Calculated properties

cubic Al1 Te1 [Fm-3m], uniaxial [001] strain of +0.75%
functional: SCAN
volume: 24.7 Å³/atom

cubic Be4 O1 Se3 [P-43m]
functional: DFT-PBEsol
volume: 13.9 Å³/atom